Simulation summary

orthorhombic NbSbS (space group Immm)
functional: BEEF-vdW
formation enthalpy: -0.36 eV atom⁻¹

tetragonal Al4PAs3 (space group P-4m2), +2% equibiaxial strain in (001)
functional: WC
computed bandgap: 1.16 eV

trigonal SrLaZn2Ga2 (space group P-3m1)
functional: DFT (PBEsol)
remark: without LO-TO splitting
highest Γ-point phonon frequency: 189 cm^-1

trigonal CaMg2Sb2 (space group P-3m1), +1% [11-20] uniaxial strain
functional: DFT (r2SCAN)
remark: without LO-TO splitting
highest Γ-point phonon frequency: 251 cm^-1